{"formula": "gas-phase dissociative electron attachment e⁻ + ZnH(tBu) → Zn(tBu) + H⁻", "xc": "PBE0-D3(BJ)//ωB97X-D3(BJ)", "remark": "not checked against measurements", "thermochemical threshold energy at 0 K [eV]": 2.43}
{"formula": "NH2 adsorbed on the amorphous Al2O3 surface carrying 7.2 OH per square nanometre", "case": "adsorbed as the whole molecule, 0.90 per square nanometre", "xc": "r²SCAN+rVV10", "remark": "one small patch, and a learned potential made the glass; the surface is metastable, as it has a lower form", "shortest bond from adsorbate N to surface Al [Å]": 2.00, "largest change in N-H bond length on adsorption [Å]": -0.007}
{"formula": "Co(CO)2* → Co(CO)* + CO* on Co(0001)", "xc": "harmonic transition-state theory on rev-vdW-DF2", "remark": "this method missed its lab check on barriers", "log10 of the forward rate constant in s⁻¹ (200 °C)": 10.3, "log10 of the forward rate constant in s⁻¹ (300 °C)": 10.8, "log10 of the forward rate constant in s⁻¹ (400 °C)": 11.2, "log10 of the backward rate constant in s⁻¹ (300 °C, per site at unit coverages)": 11.6}
{"formula": "clean platinum (111) surface", "case": "reaction [C2H5O]* + Ru(tmm)(CO)3 → [C2H5O]Ru(tmm)(CO)2* + CO (Ru(tmm)(CO)3 = tricarbonyl(trimethylenemethane)ruthenium) at a full inhibitor layer of ethanol (bound by EtOH → C2H5O* + ½ H2; 4.2 per nm²), surface cell area 1.67 nm², p = 10 Pa", "xc": "transition-state theory on optB88-vdW//r²SCAN+rVV10", "remark": "not checked against measurements; the reference layer relaxed to a lower form; with estimated vibrations", "Arrhenius activation energy of desorption of the gaseous product (250 °C) [eV]": 0.28, "log10 of the rate constant of desorption of the gaseous product in s⁻¹ (250 °C)": 12.6}
{"formula": "interstitially incorporated Rh in amorphous Si3N4", "case": "mean over the most stable site of each cell", "xc": "DD-PBE0 on r²SCAN geometries", "remark": "not checked against measurements; a learned potential made the glass; the guest binds to a flaw of the glass in some cells; charge or spin leaves the guest in some cells; an electronic state is unsure", "transition level above valence band (+3/+2) [eV]": 0.77}
{"formula": "missing Si atom near the interface of SiO2 on the polar faces of 4H-SiC", "case": "distance from interface 1 3.2 Å, within 4H-SiC, (0001) Si-face in contact with SiO2", "xc": "HSE06", "remark": "one site in one model; one charge is only metastable; this method missed its lab check", "transition level above valence band of 4H-SiC (-3/-4) [eV]": 3.25}
{"formula": "Mo(PF3)3 adsorbed on the Si-terminated (112) surface of tetragonal MoSi2", "xc": "rev-vdW-DF2", "shortest bond from adsorbate Mo to surface Si [Å]": 2.72, "shortest bond from adsorbate Mo to surface Mo [Å]": 3.37, "longest Mo-P bond length within the adsorbate [Å]": 2.35, "longest F-P bond length within the adsorbate [Å]": 1.60}
{"formula": "As dangling bond with one As, one Ga and one In back-bond near the Al2O3/As-terminated In0.5Ga0.5As(001) interface", "case": "1.4 Å into the In0.5Ga0.5As from interface 2, the lower As-terminated (001) face of In0.5Ga0.5As against Al2O3, total charge 0, reaction: among the atoms of As• + H2O, a step that breaks O-H and forms As-H", "xc": "r²SCAN", "remark": "one path at one site in one model; the reactants have a lower arrangement; not checked against measurements", "energy of the initial state relative to the neutral dangling bond alone and H2O in the gas [eV]": -0.94}
{"formula": "bare Mo(110)", "case": "reaction [C4H9S]* + GaCl3 → Cl* + [C4H9S]GaCl2* at a full inhibitor layer of butanethiol (bound by BuSH → C4H9S* + ½ H2; 5.9 per nm²), 1.54 nm² cell", "xc": "optB88-vdW//r²SCAN+rVV10", "remark": "not checked against measurements", "reaction energy (from the separated reactants to the adsorbed products) [eV]": -0.78, "reaction energy (from the separated reactants to the separated products) [eV]": 1.23}
{"formula": "alpha-cristobalite SiO2 (101) surface carrying 4.9 × 10¹⁴ single silanols/cm²", "case": "band of the Hf-N stretch of N bonded to two C and Hf (mixed with the rock of CH3 bonded to N; one mode per cell) at the reacting site after the step O-H* + HfCp(NMe2)3 → O-Hf(C5H5)(NMe2)2* + HNMe2, slab model with a cell area of 1.6 nm²", "xc": "rev-vdW-DF2", "remark": "such values missed their lab check in r2SCAN+rVV10; the product may have lower forms", "harmonic wavenumber [cm-1]": 532}
{"formula": "amorphous In-Ga-Zn-O (In:Ga:Zn = 1:3:6)", "case": "O atom (bonded to 1 Ga and 3 Zn at 1.84 to 2.04 Å), undefected host, quenched structure no. 1", "xc": "r²SCAN with semicore states", "remark": "such values missed their lab check; a learned potential made the glass", "quadrupole coupling C_Q of ¹⁷O [MHz]": -2.27}
{"formula": "pair of neutral Ga and W atoms in vacuum", "case": "CM-frame energies, classical scattering off the repulsive wall of the lowest electronic state found", "xc": "scalar-relativistic PBE0", "remark": "not checked against measurements", "momentum-transfer cross section (at 100 eV) [Å²]": 4.50, "momentum-transfer cross section (at 300 eV) [Å²]": 2.88, "momentum-transfer cross section (at 1000 eV) [Å²]": 1.64, "momentum-transfer cross section (at 3000 eV) [Å²]": 0.924}
{"formula": "V_O–S complex near the a-SiO2/a-InGaZnO4 interface, model 2", "case": "z = 0.5 Å into amorphous InGaZnO4, with z = 0 at interface 1", "xc": "TASK", "remark": "one site in one model; shallow levels aren't counted; includes a wider rearrangement of the stack", "stable charge with the Fermi level at the VBM of amorphous InGaZnO4 [e]": 2, "stable charge with the Fermi level at the CBM of amorphous InGaZnO4 [e]": 0.00}
{"formula": "pair of neutral Ar and Pb atoms in vacuum", "case": "lowest electronic state identified", "xc": "scalar-relativistic r²SCAN", "highest occupied orbital energy (0.3 Å apart) [eV]": -4.38, "highest occupied orbital energy (0.35 Å apart) [eV]": -3.88, "highest occupied orbital energy (0.4 Å apart) [eV]": -3.65, "highest occupied orbital energy (0.45 Å apart) [eV]": -1.85, "highest occupied orbital energy (0.5 Å apart) [eV]": -2.95, "highest occupied orbital energy (0.6 Å apart) [eV]": -3.54}
{"formula": "bare C54-TiSi2(001)", "case": "MoCl5 adsorbed on a full inhibitor layer of pyridine (bound by pyridine → C5H4N* + H*; 3.8 per nm²), less one molecule per cell,, 1.57 nm² cell, gas at 10 Pa", "xc": "transition-state theory on rev-vdW-DF2//r²SCAN+rVV10", "remark": "not checked against measurements; the slab has a lower form; with estimated vibrations", "log10 of the equilibrium fractional coverage by the intact molecule, ignoring reactions (400 °C)": 0.0}
{"formula": "atomic F adsorbed on AlN(0001), with NH2 on three in four of the top Al atoms and NH3 on the rest", "case": "coverage 1.00 per nm²", "xc": "r²SCAN+rVV10", "remark": "the slab has an unscreened polarization field", "deformation energy of the surface [eV]": 1.42, "interaction energy of the deformed adsorbate and surface [eV]": -3.78, "nonlocal dispersion term of the adsorption energy [eV]": -0.05, "zero-point energy change on adsorption [eV]": 0.04, "highest harmonic wavenumber of the adsorbate [cm-1]": 315}
{"formula": "Ti5Si3", "sg": "P6_3/mcm, hexagonal", "case": "Si-site Mo, rich limits from the elemental reference phases or the onset of spontaneous vacancy formation, neglecting secondary compound phases", "xc": "optB86b-vdW on r²SCAN geometries", "remark": "not checked against measurements", "solution energy (Ti-rich, Mo from bulk Mo) [eV]": 0.92, "solution energy (Si-rich, Mo from bulk Mo) [eV]": 2.99}
{"formula": "reaction AlH2(Cp)* → AlH2* + (Cp)* on Al/Rh-terminated RhAl(110)", "xc": "harmonic transition-state theory on r²SCAN+rVV10//rev-vdW-DF2", "remark": "the same calculation in rev-vdW-DF2 missed its lab check on barriers", "log10 of the forward rate constant in s⁻¹ (200 °C)": 8.9, "log10 of the forward rate constant in s⁻¹ (300 °C)": 9.8, "log10 of the forward rate constant in s⁻¹ (400 °C)": 10.4, "log10 of the backward rate constant in s⁻¹ (300 °C, per site at unit coverages)": 10.3, "log10 of the reaction probability per collision from the gas (300 °C)": 0.0}
{"formula": "gaseous HfHCl3", "xc": "ωB97X-D3(BJ)", "dipole moment [D]": 0.10}
{"formula": "the gas-phase dissociative electron attachment e⁻ + WO(NH2) → WO⁻ + NH2", "xc": "CCSD(T)//ωB97X-D3(BJ)", "remark": "not checked against measurements", "thermochemical threshold energy at 0 K [eV]": 2.83}
{"formula": "hydrogenated a-Si containing 10 atomic percent hydrogen (represented by H12Si108)", "case": "reaction Si-H + H2O → Si-OH + H2 of one molecule with one Si-H bond, at one 1.5 Å bond picked for a low product, with the attacked Si bonded to 1 H and 3 Si, and the leaving H to 1 Si", "xc": "r²SCAN+rVV10", "remark": "this method missed its lab check on reaction energies; a learned potential made the glass; some cells of the glass have a lower form", "reaction energy (from the free gas and the empty glass, with the by-product removed to the gas, negative if favourable) [eV]": -0.71}
{"formula": "amorphous In-Ga-Zn-O (In:Ga:Zn = 4:2:3)", "case": "O atom (bonded to 3 In and 1 Ga; 3.19 Å from the defect) at an O vacancy (charge 0; the missing O was bonded to 3 In; nearest metals In at 1.6 Å, In at 2.0 Å, In at 2.2 Å, Ga at 3.0 Å and Zn at 3.2 Å)", "xc": "LAK on r²SCAN geometries", "remark": "such values missed their lab check; a learned potential made the glass", "quadrupole coupling C_Q of ¹⁷O [MHz]": 3.05}
{"formula": "Ga-Zn-O in the amorphous phase (Ga:Zn at. ratio 1:2)", "case": "Zn atom (bonded to 4 O; 3.60 Å from the defect) at an O vacancy holding one H (charge -1; as H on metal; the missing O was bonded to 1 Ga and 3 Zn; nearest metals Zn at 1.5 Å, Zn at 1.6 Å, Zn at 1.8 Å, Zn at 2.0 Å and Zn at 3.3 Å)", "xc": "HSE06 on r²SCAN geometries", "remark": "such values missed their lab check; a learned potential made the glass; metals trap two of the electrons, and in HSE06 such forms are almost never as stable as charge +1", "quadrupole coupling C_Q of ⁶⁷Zn [MHz]": -22.9}
{"formula": "pair of neutral Sc and Tc atoms in vacuum", "case": "zero of energy at infinitely separated atoms, lowest electronic state obtained", "xc": "scalar-relativistic Hartree-Fock", "remark": "not checked against measurements", "interaction energy (2 Å apart) [eV]": 2.605}